radium cadmium phosphide RaCd2P2 (I4/mmm); LC-ωPBE; calculated largest eigenvalue gap in the neighborhood of the Fermi level 5.065 eV; calculated energy of the lowest unoccupied state relative to the highest occupied state 5.065 eV
Ba-Mn-Bi compound BaMn2Bi2 (P2_1/m); HSE06 (remark: not the ground state; doubtful: it relaxed to a cell whose proportions differ from the given one's by over 8%); cell volume per atom 31.9 Å³ per atom